Calculated properties

When Mg2SiGeN4 (space group Pc) is calculated with DFT-LDA (remark: doubtful: it includes the strain energy of another functional's geometry), the formation energy referenced to the Pna21 phases of MgGeN2 and MgSiN2 is 2.441 meV/atom. When Mg4Si3GeN8 (space group P1) is calculated with hybrid DFT (HSE06) (remark: doubtful: it includes the strain energy of another functional's geometry), the formation energy referenced to the Pna21 phases of MgGeN2 and MgSiN2 is 3.722 meV/atom.